DFT results

According to r2SCAN with a full core hole, an O atom (neighbours Zn at 1.90 Å (which has 4 O), Zn at 1.96 Å (4 O), In at 2.18 Å (5 O), In at 2.44 Å (6 O); 1.56 Å from the defect) at an O vacancy (charge +2; the missing O was bonded to 3 In and 2 Zn; nearest metals In at 2.0 Å, In at 2.4 Å, Zn at 2.5 Å, Zn at 2.7 Å and In at 2.7 Å) in amorphous indium-zinc oxide (1:1 In:Zn) (remark: such values missed their lab check; a learned potential made the glass) has a shift of the onset of the O K-edge absorption (relative to the same atom without the defect) of -0.48 eV and a shift of the centroid of the O K-edge absorption (relative to the same atom without the defect) of -0.07 eV. At the PBEsol (partly with r2SCAN force constants) + T-matrix and Boltzmann transport level, a magnesium atom occupying a hafnium lattice site (Mg_{Hf}) in monoclinic hafnia [P2_1/c] (charge -2, no free-carrier scattering, 1e20 defects/cm³, averaged over directions) (remark: the same calculation in r2SCAN missed its lab check on dopants that give free carriers; the defect's scattering is probably a little low; the host's anharmonic force constants fit less well than usual) shows a reduction of the lattice thermal conductivity at 300 K of 17 % and an added thermal resistivity at 300 K of 15 m K/kW. At the RPBE//r2SCAN+rVV10 level, the reaction SiH4(g) → SiH3* + H* (dissociative adsorption) at the two atoms of one dimer (bare As and bare As) on clean GaAs(001)-(2×4)β2 (the dimer is a top one, 2.55 nm² cell) (remark: r2SCAN+rVV10 missed its lab check on barriers; a lower path may exist) shows an activation barrier (from the adsorbed state) of 1.85 eV, a transition-state energy (relative to the separated reactants) of 2.01 eV, a reverse barrier of 1.14 eV and an overall barrier (largest rise from any state to a later one) of 2.01 eV. According to r2SCAN+rVV10, PbZrO3 (4H) (stress-free, space group Cc) (remark: not checked against measurements; the 4H hexagonal cell's phonons weren't tested) has a mean bond length of Pb of 2.388 Å, an effective coordination number of Pb of 3.6, a mean bond length of Zr of 2.084 Å and an effective coordination number of Zr of 5.5. According to PBE0-D3(BJ), the gas-phase reaction InMe2(OiPr) → InHMe2 + Me2CO has a magnitude of the transition state's imaginary frequency of 584 cm-1, a C-H distance in the transition state (breaking bond) of 1.750 Å, a In-O distance in the transition state (breaking bond) of 2.271 Å and a In-H distance in the transition state (forming bond) of 1.868 Å. According to CCSD(T)//ωB97X-D3(BJ), cleavage of the TiCl2–I bond in gas-phase TiCl2I (remark: not checked against measurements) has a bond dissociation energy at 0 K of 3.05 eV. At the r2SCAN meta-GGA level, Si substituting for W in amorphous WN (mean over sites) (remark: not checked against measurements; a learned potential made the glass; some hops don't start from their lowest state; some hops differ from the host atom's; sites were chosen for an easy hop of the host's atom) shows a binding energy to a neighbouring W vacancy (positive if they attract) of 0.18 eV and an activation energy of the vacancy hop relative to W's own (barrier difference less binding) of -1.17 eV. At the DFT-LDA level, tetragonal (P42/nmc) Hf0.5Zr0.5O2 with Y on 3.12% of the cation sites and Ta on 3.12% of the cation sites (stress-free, one quasi-random Hf15Zr15YTaO64 cell) (remark: the same calculation in r2SCAN+rVV10 missed its lab check; functionals disagree widely) shows a mean static permittivity (at fixed strain) of 51.1, a lowest principal static permittivity (at fixed strain) of 19.8, a middle principal static permittivity (at fixed strain) of 64.2 and a highest principal static permittivity (at fixed strain) of 69.3. At the transition-state theory with Eckart tunneling on PBE0-D3(BJ)//ωB97X-D3(BJ) (ωB97X-V for some structures) level, the gas-phase reaction MoOCl4 + SiH(OSiH3)3 → MoO(Si(OSiH3)3)Cl3 + HCl (second reactant: a molecular model of a hydride; surface modeled: silica) (remark: not checked against measurements) shows a log10 of the rate constant in cm³ molecule⁻¹ s⁻¹ (100 °C, high-pressure limit) of -27.9, a log10 of the rate constant in cm³ molecule⁻¹ s⁻¹ (200 °C, high-pressure limit) of -25.2, a log10 of the rate constant in cm³ molecule⁻¹ s⁻¹ (300 °C, high-pressure limit) of -23.4 and a log10 of the rate constant in cm³ molecule⁻¹ s⁻¹ (400 °C, high-pressure limit) of -22.1. At the rev-vdW-DF2//r2SCAN+rVV10 level, the reaction GeH4(g) + H* → GeH3* + H2(g) (exchange with a surface group; the molecule's Ge atom gives one of its own H atoms to the leaving group, and takes the surface's) at a surface Si atom on Si(110)-H surface (1.25 nm² cell) (remark: not checked against measurements) shows an adsorption energy before reaction (negative if bound) of -0.15 eV, a reaction energy (from the separated reactants to the separated products) of -0.25 eV, a reaction energy (from the separated reactants to the adsorbed products, before desorption) of -0.29 eV and a desorption energy of the gaseous product of 0.05 eV. According to PBEsol ΔSCF on HSE06 geometries, the mean line of the regular Ga atoms inside the GaAs in a stack of HfO2 on (110) GaAs (remark: one small model of the interface) has a difference of the Ga 2p binding energy from that of gaseous GaCl3 (the solid's counted from the valence band maximum of GaAs, and the gas's from the vacuum level) of -9.11 eV. At the rev-vdW-DF2//r2SCAN+rVV10 level, an inhibitor layer of aniline (bound by aniline + OH* → C6H6N* + H2O) on amorphous Ta2O5 with 4.7 OH/nm² (1.27 nm² cell) (remark: r2SCAN+rVV10 missed its lab check on layers' densities and losses; one patch of a glass that a learned potential made; the slab has a lower form) shows a reaction energy per added molecule (from 0 to 0.8 per nm²) of 0.13 eV, a reaction energy per added molecule (from 0.8 to 1.6 per nm²) of 0.12 eV, a reaction energy per added molecule (from 1.6 to 2.4 per nm²) of 0.07 eV and a reaction energy per added molecule (from 2.4 to 3.1 per nm²) of 0.08 eV.